First-principles data

[rev-vdW-DF2] CHCCHC adsorbed on Cu(111): shortest bond from adsorbate C to surface Cu = 1.92 Å, longest C-C bond length within the adsorbate = 1.42 Å, C-H bond length within the adsorbate = 1.10 Å